First-principles data

MgCd$_3$S$_2$Se$_2$ (R3m), at the lattice parameters of MgPb$_3$S$_2$Se$_2$ by HSEsol => calculated direct gap E$_g$,dir 1.290 eV
LaLu$_3$O$_6$ (Pmn2$_1$) by PBEsol => lowest optical phonon frequency at Γ (imaginary shown as negative) 49.71 1/cm, relative permittivity ε$_r$ (electronic contribution, averaged over directions) 5.051, orientationally averaged refractive index in the long-wavelength limit 2.247